DFT results

| formula | space group | system | method | result |
|---|---|---|---|---|
| Li3In3SiTe4Se4 | P-4, tetragonal | - | r2SCAN+rVV10 | total magnetic moment per atom 0.00 Bohr magnetons per atom |
| TiSi2N4 | P-3m1, trigonal | - | DFT-HSE06 | theoretical bandgap 1.60 eV |
| AgMn2InTe4 | I-42m, tetragonal | - | DFT-HSE06 | theoretical smallest direct gap 2.13 eV; theoretical energy gap including spin-orbit interaction 1.95 eV |
| FeGe16Si6O44(PO4) | C2, monoclinic | - | DFT-r2SCAN | volume 13.3 Å3/atom |
| Ba4Ni2Ir3In | P2/m, monoclinic | - | DFT-r2SCAN | volume 33.2 Å3/atom |
| Cd4Al6O13 | R-3, rhombohedral | - | DFT-r2SCAN | volume 12.1 Å3/atom |
| Zr3Ge4SbTe | Amm2, orthorhombic | - | DFT-r2SCAN | volume 21.0 Å3/atom |
| K2Ba3O4 | R-3m | - | DFT-r2SCAN | theoretical density 4.78 g/cm^3; energy relative to competing phases 29 meV/atom; E_coh 4.33 eV per atom |
| In2WO4 | C2, monoclinic | (001) face | r2SCAN+rVV10 | γ_surf 0.20 J/m² |
| Sc2ZrNi4Si4 | Immm, orthorhombic | - | DFT-r2SCAN | G 110 GPa; Young's modulus (Y) 268 GPa |
| Pd2PtAl6 | I4/mcm, tetragonal | - | DFT-r2SCAN | volume 16.0 Å3/atom |
| Ti2CO | P4/mmm, tetragonal | - | DFT-r2SCAN | formation energy per atom -1.87 eV per atom |
| La15Pt44B16 | P4/mmm, tetragonal | - | DFT-r2SCAN | theoretical density 14.31 g/cm^3; energy relative to competing phases 47 meV/atom; E_coh 6.37 eV per atom; density of states at the Fermi energy 0.23 per eV per atom |
| BaIrAs2 | C2/m, monoclinic | (100) face | DFT-r2SCAN | work function 4.19 eV |
| La2SiO5 | P21/c | - | DFT-r2SCAN | G 45 GPa; Young's modulus (Y) 117 GPa |
| Y5Ag2Bi | I4/mcm, tetragonal | - | DFT-r2SCAN | compression modulus 60 GPa |